Simulation summary

ZrTi6C2N5 in Cm was studied in DFT (r2SCAN), where its minimum first-shell coordination distance d_min of Ti equals 2.066 Å and its d_max from Ti to its first coordination shell equals 2.262 Å. Within hybrid DFT (HSE06), K2Ti4O9 in #12 is found to have a minimum first-shell coordination distance d_min of Ti of 1.699 Å and a d_max from Ti to its first coordination shell of 2.215 Å. HfTiCSi in #6 was studied in DFT (r2SCAN), where its minimum first-shell coordination distance d_min of Ti equals 2.139 Å and its d_max from Ti to its first coordination shell equals 2.421 Å. Within DFT (r2SCAN), TiNbSi4 in #12 is found to have a minimum first-shell coordination distance d_min of Ti of 2.587 Å and a d_max from Ti to its first coordination shell of 2.844 Å. Within DFT (r2SCAN), TiNb4 in C2/m is found to have a minimum first-shell coordination distance d_min of Ti of 2.820 Å and a d_max from Ti to its first coordination shell of 3.278 Å. Within DFT (r2SCAN), Ti6CSe2 in #12 is found to have a minimum first-shell coordination distance d_min of Ti of 2.136 Å and a d_max from Ti to its first coordination shell of 2.655 Å.